Simulation summary

| crystal | space group | theory | shear modulus [GPa] | Young's modulus [GPa] | Poisson ratio | density [g/cm³] | hydrostatic bulk modulus [GPa] | universal anisotropy index |
|---|---|---|---|---|---|---|---|---|
| BaAg2PdF6 | C2/m | r²SCAN | 16.1 | 44.4 | 0.38 | 5.91 | 53.6 | 1.3 |
| YMnCrO6 | P-31c | r2SCAN+U | 65.7 | 175 | 0.33 | 4.79 | 168 | 1.6 |
| Ti4Rh3Pt2 | C2/m | r²SCAN | 60.3 | 164 | 0.36 | 10.9 | 193 | 0.98 |
| Zn3Fe3(AsO4)4 | P2_1/c | r2SCAN+U | 30.1 | 78.1 | 0.30 | 4.68 | 60.6 | 0.63 |
| W3MoTe2Se4S2 | P3m1 | r2SCAN+rVV10 | 36.9 | 89.4 | 0.21 | 8.41 | 39.9 | 4.1 |
| Sr2MgPt7P3 | I-4m2 | r²SCAN | 57.2 | 152 | 0.33 | 12.1 | 149 | 0.18 |
| Y2Ag3 | I4/mmm | r²SCAN | 27.3 | 73.3 | 0.34 | 7.45 | 76.9 | 1.1 |
| Y6SnP2S3 | C2/m | r²SCAN | 52.3 | 129 | 0.24 | 4.81 | 82.0 | 0.70 |
| IrPt6Cu | I4/mmm | r²SCAN | 86.1 | 233 | 0.36 | 20.1 | 268 | 0.47 |
| Mn2Pd3Pt4 | C2/m | r²SCAN | 72.0 | 193 | 0.34 | 14.9 | 197 | 0.74 |
| MnGa12 | Im-3m | r²SCAN | 41.8 | 104 | 0.24 | 6.46 | 67.0 | 0.09 |
| Hf4SeS | P-6m2 | r²SCAN | 78.3 | 196 | 0.25 | 11.4 | 130 | 0.35 |